DFT results

HSE06 hybrid DFT predicts that Hf4CrC2N3 (I4mm) (remark: not the ground state) has a calculated band-gap energy of 0.00 eV.
r2SCAN meta-GGA gives ScHf3C2Se2 (P3m1, no. 156) an average DOS within approximately ±0.2 eV of the Fermi level of 0.302 states/eV per atom.
RPA@PBEsol predicts that Fe3Al5 (P4/mmm, no. 123) (remark: doubtful: it includes the strain energy of another functional's geometry) has a formation enthalpy of -0.28 eV/atom.
MS0 gives SrCuGe (P63/mmc, no. 194) an atomic volume of 23.3 Å³/atom.
DFT-LDA gives MnTaMoIr (F-43m) a net magnetic moment μ of 0.73 μB/atom.
r2SCAN meta-GGA predicts that SrAg3Al2 (P6/mmm) (+3% uniaxial strain along [0001]) (remark: doubtful) has an energy relative to the unstrained structure of 5.261 meV per atom.
PET-OMAD-S+D3(BJ) (machine-learned potential) predicts that In2Ga2BAs5 (I-4m2, no. 119) has an atomic volume of 22.0 Å³/atom.
PET-MAD-S 1.6 (machine-learned potential) predicts that KHgH3 (Pm-3m, no. 221) has a polycrystalline shear modulus in the Voigt-Reuss-Hill approximation of 22.98 GPa, a Young's modulus (Voigt–Reuss–Hill average) of 59.55 GPa, a C11 of 67.09 GPa, a C12 of 39.36 GPa, a C44 of 32.23 GPa and a Poisson's ratio ν_H in the Hill approximation of 0.296.
OFR2 gives MoFeIrGe (F-43m) (remark: not the ground state) a formation enthalpy of -0.05 eV/atom.
PBEsol+SOC predicts that Ru7RhNi2 (P3m1, no. 156) has an average DOS within approximately ±0.2 eV of the Fermi level of 1.005 states/eV per atom.
rVV10 predicts that C8H18N2O4 (C2/m, no. 12) (pressurized to 4 GPa) (remark: without LO-TO splitting) has a highest optical phonon frequency at Γ of 3095 cm^-1.
TPSS gives AlB4N5 (I-4, no. 82) (-3% uniaxial strain parallel to [001]) a reciprocal of the direction-averaged inverse hole effective mass of 0.607 m_0, an energy relative to the unstrained structure of 9.771 meV per atom and an axial stress under uniaxial loading (tensile positive) of -14.84 GPa.
TM gives TiNi2Al5 (Cm, no. 8) (remark: doubtful: it includes the strain energy of another functional's geometry) a formation enthalpy of -0.34 eV/atom.
GGA-PBEsol predicts that Rh6NiPt (Cmmm, no. 65) has a formation enthalpy of 0.01 eV/atom.
PBEsol+DMFT predicts that MgCdCo2Ni2In2 (P-4m2) (at 2 GPa) has a largest screened d-shell local moment in the paramagnetic phase of 0.468 μ_B, a highest instantaneous on-site magnetic moment of the d electrons of 1.411 μ_B and a ratio of the quasiparticle effective mass to the band mass of 1.767.
SevenNet-0 (machine-learned potential) predicts that Hf5Se4 (I4/m) (remark: without LO-TO splitting) has a highest optical phonon frequency at Γ of 180 cm^-1.